First-principles data

With PBE0-D3(BJ), we obtain for the gas-phase reaction Si(NMe2)2(OiPr)2 → Si(NMe2)2(OiPr) + OiPr a Si-L bond length in the reactant (L = leaving ligand, bound through O) of 1.644 Å, a Wiberg-Mayer bond order to the leaving group (total) of 0.74, a relaxed force constant of the breaking bond of 447 N/m, a Bader charge of the leaving ligand in the reactant of -0.83 e and a vertical bond dissociation energy, electronic energy only of 513 kJ/mol. With PBE0-D3(BJ), we obtain for the gas-phase reaction SiF4(thf) → SiF4 + THF (thf: tetrahydrofuran) a Si-L bond length in the reactant (L = leaving ligand, bound through O) of 2.243 Å, a Wiberg-Mayer bond order to the leaving group (total) of 0.21, a relaxed force constant of the breaking bond of 6 N/m, a Bader charge of the leaving ligand in the reactant of 0.05 e and a vertical bond dissociation energy, electronic energy only of 73 kJ/mol. With PBE0-D3(BJ), we obtain for the gas-phase reaction SiH3(dmae) → SiH3 + dmae (dmae: 2-dimethylaminoethoxo) a Si-L bond length in the reactant (L = leaving ligand, bound through O) of 1.655 Å, a Si-L bond length in the reactant (L = leaving ligand, bound through N) of 2.662 Å, a Wiberg-Mayer bond order to the leaving group (total) of 0.88, a relaxed force constant of the breaking bond of 407 N/m, a Bader charge of the leaving ligand in the reactant of -0.79 e and a vertical bond dissociation energy, electronic energy only of 478 kJ/mol. Calculations on the gas-phase reaction SiH3(OiPr) → SiH3 + OiPr with PBE0-D3(BJ) yield a Si-L bond length in the reactant (L = leaving ligand, bound through O) of 1.640 Å, a Wiberg-Mayer bond order to the leaving group (total) of 0.80, a relaxed force constant of the breaking bond of 474 N/m, a Bader charge of the leaving ligand in the reactant of -0.82 e and a vertical bond dissociation energy, electronic energy only of 460 kJ/mol.